Computed values

gaseous GaCpMe⁺, singlet, cation of: (cyclopentadienyl)(methyl)gallium by ωB97X-D3(BJ) => zero-point energy 3.313 eV
electron-induced loss of a singly charged chlorine cation from gas-phase SiClI2 leaving neutral SiI2 and 2 free electrons by ωB97M-V//ωB97X-D3(BJ) (remark: not checked against measurements) => thermochemical threshold energy at 0 K 15.86 eV
clean Si(001)-2x1, one C in the nearest non-bonded like site of the top layer, reaction SiH2Cl2(g) → SiHCl2* + H* (dissociative adsorption) at the two atoms of one dimer (bare Si and bare Si), 2.36 nm² surface cell by rev-vdW-DF2//r²SCAN+rVV10 (remark: not checked against measurements) => adsorption energy before reaction (negative if bound) -0.47 eV, reaction energy (from the separated reactants to the product) -2.28 eV
a-Ta2O5 slab with 4.7 surface OH per nm², reaction O-H* + Ru(EtCp)2 → O-Ru(EtCp)* + EtCpH (Ru(EtCp)2 = bis(ethylcyclopentadienyl)ruthenium) at a full inhibitor layer of acetylacetone (enol) (bound by Hacac + OH* → C5H7O2* + H2O; 3.1 per nm²), 1.27 nm² supercell by rev-vdW-DF2//r²SCAN+rVV10 (remark: not checked against measurements; one patch of a glass that a learned potential made; the slab has a lower form) => reaction energy (from the separated reactants to the adsorbed products) 1.07 eV, reaction energy (from the separated reactants to the separated products) 1.43 eV
a 6-atom Ta cluster on monolayer MoS2, lowest form found, unreacted with the surface by DFT-PBEsol (remark: the same calculation in r2SCAN+rVV10 missed its lab check; rests on an intact structure that is metastable against reacting with the surface) => binding energy per atom against isolated adatoms (positive if bound) 2.83 eV, energy to detach one atom as an isolated adatom 4.07 eV, energy per atom relative to the bulk metal 2.43 eV, binding energy per atom against free atoms (positive if bound) 6.50 eV, energy to split into adsorbed clusters of 3 and 3 atoms 4.07 eV
one Sb atom on unsupported 1T-PtSe2 monolayer with one missing Pt atom by HSE06+rVV10 on r²SCAN+rVV10 geometries (remark: the same calculation in r2SCAN+rVV10 missed its lab check; the highest hop lies on one face, not in the crossing) => energy relative to the free atom (at the transition state for passing through) -1.04 eV, energy relative to an adatom on the pristine sheet (at the transition state for passing through) 0.17 eV
the gas-phase dissociation Sn(SiH3)3⁻ → Sn(SiH3)2 + SiH3⁻ by ωB97M-V//ωB97X-D3(BJ) (remark: not checked against measurements) => dissociation energy at 0 K 3.12 eV
dissociative electron ionisation of isolated SnH2(C2H4) (products: SnH2, C2H4⁺, 2 e⁻) by r²SCAN-D4//ωB97X-D3(BJ) (remark: not checked against measurements) => thermochemical threshold energy at 0 K 10.85 eV
O-loss channel forming HfCl⁻ in DEA to gaseous HfOCl by ωB97M-V//ωB97X-D3(BJ) (remark: not checked against measurements) => thermochemical threshold energy at 0 K 6.97 eV
scandium–arsenic neutral-atom pair in isolation, lowest-energy electronic solution found, head-on encounter, energy as ECM by scalar-relativistic PBE0 (remark: not checked against measurements) => distance of closest approach (at 1000 eV) 0.533 Å, distance of closest approach (at 3000 eV) 0.3679 Å
wurtzite CdS (P63mc), N on S's site by r²SCAN+rVV10 (remark: this charge state isn't settled) => Bader charge of the N atom (defect charge +3) -1.10 e, Bader charge of the N atom (defect charge +2) -1.17 e, Bader charge of the N atom (defect charge 0) -1.20 e, Bader charge of the N atom (defect charge -1) -1.36 e
gaseous CClBr2I, name: dibromochloroiodomethane by ωB97X-D3(BJ) => Cl-C-I angle 110 degrees
gas-phase dissociative ionization e⁻ + CoCl2(py) → CoCl(py) + Cl⁺ + 2 e⁻, py: pyridine by B2GP-PLYP-D3(BJ)//ωB97X-D3(BJ) (remark: not checked against measurements; spin-contaminated) => thermochemical threshold energy at 0 K 16.42 eV
wurtzite GaN with Gd on 16.7% of the cation sites, stress-free, one quasi-random Ga40Gd8N48 cell, lowest unconstrained path found for polarization reversal in 48 formula units by r²SCAN+rVV10 (remark: 4f levels left out) => volume per cation site (at the transition state) 25.15 Å³, c/a ratio (at the transition state) 1.606, calculated band gap (at the transition state) 1.98 eV
interstitial C near the interface of SiO2 on 4H-SiC(1-100), 5.7 Å into the amorphous SiO2 from interface 1, bonded to 1 O + 1 Si at charge +2, bonded to 1 O + 2 Si at charge -2, Fermi level at the VBM of 4H-SiC, against graphite by DFT-HSE06 (remark: one site in one model; includes a wider rearrangement of the stack; not checked against measurements) => formation energy (charge +2) 3.24 eV, formation energy (charge 0) 4.07 eV, formation energy (charge -1) 7.57 eV
In-Zn-O in the amorphous phase (In:Zn at. ratio 1:1), O atom (neighbours In at 2.11 Å (which has 5 O), In at 2.30 Å (6 O), In at 2.31 Å (6 O), Zn at 2.45 Å (5 O)), defect-free, melt-quenched sample 2 by HSE06 ΔSCF on r²SCAN geometries (remark: not checked against measurements; a learned potential made the glass) => core-level O 1s binding-energy shift (relative to its element's mean in the defect-free film) -0.38 eV
Ta (Im-3m), jump of one solute W atom into a neighboring Ta vacancy, 2.86 Å jump with fractional vector 0.5, 0.5, 0.5 by PBEsol + a wind-force scattering model (remark: the same calculation in r2SCAN missed its lab check; its sign is often wrong in transition metals) => electron-wind coefficient K, the wind's effective charge times the resistivity (negative if pushed along the electron flow) (current along the jump) 116 μΩ cm
bond scission of adsorbed CH3CHCHC that gives CH3CCHC* and H* on ruthenium (10-11) by rev-vdW-DF2 (remark: not checked against measurements) => reaction energy (each species adsorbed separately) -0.37 eV
amorphous InGaZnO4 with a low mass density of 5.24 g cm⁻³, O atom (bonded to 1 In and 2 Ga; 3.54 Å from the defect) at an O vacancy (charge +2; the missing O was bonded to 2 Ga and 1 Zn; nearest metals Ga at 1.8 Å, Ga at 2.0 Å, Zn at 2.3 Å, Zn at 3.0 Å and Zn at 3.7 Å) by DFT-r2SCAN (remark: such values missed their lab check; a learned potential made the glass; includes a lasting rearrangement of the glass) => quadrupole coupling C_Q of ¹⁷O 5.44 MHz, field-gradient asymmetry η 0.30
Tl_i in amorphous Si3N4, averaged over the lowest-energy site in each cell by HSE06 on r²SCAN geometries (remark: not checked against measurements; a learned potential made the glass; the guest binds to a flaw of the glass in some cells; charge or spin leaves the guest in some cells) => transition level above valence band (+3/+1) 0.40 eV
the gas-phase reaction Si(NHiPr)(NMe2)3 → Si(NH2)(NMe2)3 + propene by ωB97M-V//PBE0-D3(BJ) (remark: not checked against measurements) => activation enthalpy at 298 K (one step) 292.0 kJ/mol, Gibbs energy of activation at 298 K and 1 bar (one step) 292 kJ/mol, Gibbs energy of activation at 500 K and 1 bar (one step) 292 kJ/mol, Gibbs energy of activation at 700 K and 1 bar (one step) 292 kJ/mol
gaseous RuCp⁺, singlet, cation of: (cyclopentadienyl)ruthenium by ωB97X-D3(BJ) => Hirshfeld charge on the Ru atom 0.68 e, Hirshfeld charge on the cyclopentadienyl ligand 0.33 e
the gas-phase oxidative addition PtCl2(CO) + SiH2Cl2 → PtH(SiHCl2)Cl2(CO) by ωB97X-D3(BJ) (remark: a species has a lower, rearranged form) => Hirshfeld charge on the Pt in the product 0.34 e
bixbyite In2O3, Ga_{In}–H_{i} pair, charge +1, on the In site with 6 O at 2.13 to 2.23 Å, atom: Ga with 5 O at 1.89 to 2.09 Å, part of the defect by r²SCAN ΔSCF (remark: such values missed their lab check, which had only other elements) => core-level Ga 2p binding-energy shift (relative to Ga on In's site at charge 0) 0.54 eV, initial-state part of the Ga 2p shift (relative to Ga on In's site at charge 0) 0.57 eV, final-state (screening) part of the Ga 2p shift (relative to Ga on In's site at charge 0) -0.03 eV
elementary step AlCl3* → AlCl2* + Cl* at the Al/Ni-terminated (110) surface of NiAl by rev-vdW-DF2 (remark: this method puts whole depositions too far uphill) => reaction energy (each species adsorbed separately) 0.25 eV
bare W(110), (cyclopentadienyl)tris(dimethylamido)hafnium adsorbed on a full inhibitor layer of methanesulfonic acid (bound by MeSO3H → CH3SO3* + ½ H2; 6.1 per nm²), 1.48 nm² cell by transition-state theory on rev-vdW-DF2//r²SCAN+rVV10 (remark: not checked against measurements; with estimated vibrations) => log10 of the rate constant of molecular desorption in s⁻¹ (150 °C) 11.8
GaAs, N_{As}–Vac_{Ga} pair, charge -1, spin 1, about Cs symmetry, nucleus: N with 3 Ga at 1.92 Å, part of the defect, 4.34 Å from the atom with the most spin by r²SCAN on HSE06 geometries => quadrupole coupling eQVzz/h of ¹⁴N -3.27 MHz, net spin on the atom (in its Voronoi cell) 0.028 electrons
gaseous GaH2Ph, name: dihydrido(phenyl)gallium by B2GP-PLYP-D3(BJ)//ωB97X-D3(BJ) (remark: not checked against measurements) => vertical ionization energy 9.28 eV, adiabatic ionization energy 8.95 eV, vertical electron affinity 0.17 eV, adiabatic electron affinity 0.32 eV, anion vertical detachment energy 0.89 eV
elementary step Al(N(CH3)2)Cl* → Cl* + Al(N(CH3)2)* on the Al/Sc termination of Al3Sc(111) by r²SCAN+rVV10//rev-vdW-DF2 (remark: this method puts whole depositions too far uphill) => reaction energy (each species adsorbed separately) 0.23 eV
rock salt Al0.67Sc0.33N with Ge on 6.25% of the cation sites and compensating vacancies on 2.08% of the cation sites, stress-free, one quasi-random Al28Sc16Ge3N48 cell by DFT-r2SCAN (remark: not checked against measurements) => lattice constant a 4.227 Å
dissociative electron ionisation of isolated SnCl(NH2)3 (products: SnCl(NH2)2, NH2⁺, 2 e⁻) by r²SCAN-D4//ωB97X-D3(BJ) (remark: not checked against measurements) => thermochemical threshold energy at 0 K 13.85 eV
amorphous-like RuO2 layer on Ru(0001) with 3.8 surface OH per nm² (modelling Ru's native oxide), reaction SiMe3(NMe2) → C5H14NSi* + H* (by C-H scission; SiMe3(NMe2) = (dimethylamino)trimethylsilane), 1.57 nm² supercell by optB88-vdW//r²SCAN+rVV10 (remark: r2SCAN+rVV10 missed its lab check on barriers; its electronic state is in doubt; one patch of a glass that a learned potential made) => transition-state energy (relative to the separated reactants) -0.32 eV